Calculated properties

Task: estimate the PBE result for a (10$\bar{1}$1)-oriented surface of SrCd$_2$As$_2$ (P$\bar{3}$m1) (3.4 Å slab).
Answer: ionization potential 3.9 eV

Task: estimate the PBE result for the (001) surface of BaH2 (Pnma) (3.9 Å film).
Answer: ionization potential 3.7 eV

Q: What does r2SCAN+rVV10 give for a (001)-oriented surface of NiNbO$_4$ (P2/c) (5.0 Å slab)?
A: The ionization potential is 7.1 eV.

Q: What does r2SCAN give for a 2D slab of ordered In$_{0.5}$Al$_{0.5}$Se?
A: The ionization potential is 5.5 eV.